Calculated properties

1. low-density a-InGaZnO<sub>4</sub> model with ρ = 5.24 g·cm⁻³, Zn atom (neighbours O at 1.90, 1.99 and 2.12 Å; nearest metal In at 2.96 Å; 2.27 Å from the defect) at an O vacancy (charge +1; the missing O was bonded to 1 In and 3 Zn; nearest metals In at 1.9 Å, Zn at 2.3 Å, Zn at 2.3 Å, Zn at 2.5 Å and Ga at 3.8 Å): LAK on r2SCAN geometries (remark: not checked against measurements; a learned potential made the glass; the isotropic part lacks core polarization; this form is never the stable one in HSE06) isotropic HFCC of ⁶⁷Zn 86.0 MHz, zinc-67 principal hyperfine parameter A of smallest magnitude 80.0 MHz, principal value of A(⁶⁷Zn) with the second-largest magnitude 82.0 MHz, principal ⁶⁷Zn hyperfine coupling constant of largest magnitude 95.0 MHz